Computed values

| Crystal | Space group | Functional | K_0 [GPa] |
|---|---|---|---|
| Ac2TiO5 | P21/c, #14 | r2SCAN meta-GGA | 99 |
| NbW2B | Cmcm, #63 | r2SCAN meta-GGA | 300 |
| ZrSiSb | P4/nmm, #129 | r2SCAN meta-GGA | 112 |
| Mg4Fe8(PO4)(SO4)7F8 | P1, #1 | r2SCAN+U | 70 |
| Mn2CrAl | Fm-3m | r2SCAN meta-GGA | 90 |
| Mg3Al2O6 | R-3m | r2SCAN meta-GGA | 103 |
| Hg3BeTe4 | P-43m, #215 | r2SCAN+rVV10 | 47 |
| WMoO6 | P21, #4 | r2SCAN+U | 42 |